r2SCAN+rVV10 run on (110)-oriented Co4Cu surface (space group I4/m), 11.7 Å thick film finished: E_vac − E_F = 4.4 eV
HISS run on Nb3W4Mo4, slab cut parallel to the (100) plane, roughly 14 angstroms thick, using the ordered phase's crystallographic axes, outermost tungsten atoms replaced by tantalum finished: E_vac − E_F = 3.8 eV
r²SCAN run on (11-20)-oriented BaLaAl2Ge2 surface (space group P-3m1), 6.4 Å thick film finished: E_vac − E_F = 3.6 eV
HISS run on (110)-oriented Sc2Cu2Sn surface (space group Cmmm), 7.9 Å thick film finished: E_vac − E_F = 3.3 eV
SCAN run on (11-20)-oriented CsRhSe2 surface (space group R3m), 3.9 Å thick film finished: E_vac − E_F = 2.9 eV
r2SCAN+SOC run on (10-10)-oriented ZrNiGa surface (space group P-62m), 5.9 Å thick film finished: E_vac − E_F = 3.8 eV
HISS run on BaIrO3 (space group P63mc), (11-20) surface, 11.4 Å film (remark: doubtful) finished: E_vac − E_F = 5.0 eV
r²SCAN run on TiIr2Ga (space group I4/mmm), (100) surface, 4.1 Å film finished: E_vac − E_F = 4.2 eV
LDA run on (110)-oriented Rb2TcCl2I4 surface (space group C2/m), 18.3 Å thick film finished: E_vac − E_F = 5.2 eV
r2SCAN+rVV10 run on HfTaS3Se, Fe_Ta center in a sheet, site fraction 1/6 (remark: doubtful) finished: E_vac − E_F = 5.3 eV
LAK run on (001)-oriented AgAsS surface (space group Pnma), 14.8 Å thick film finished: E_vac − E_F = 4.8 eV
PBEsol run on PtAgO2 (space group P2/m), (001) surface, 8.4 Å film finished: E_vac − E_F = 5.6 eV
LDA+SOC run on (100)-oriented Pu2Ni2Sn surface (space group P4/mbm), 3.5 Å thick film (remark: not the ground state) finished: E_vac − E_F = 3.1 eV
r²SCAN run on (110)-oriented TiMo2Al surface (space group F-43m), 11.0 Å thick film finished: E_vac − E_F = 4.5 eV
r²SCAN run on (10-10)-oriented TiPdSi surface (space group P-62m), 3.7 Å thick film finished: E_vac − E_F = 4.4 eV
EV93 run on CaYAgAl (space group F-43m), (110) surface, 12.8 Å film finished: E_vac − E_F = 3.0 eV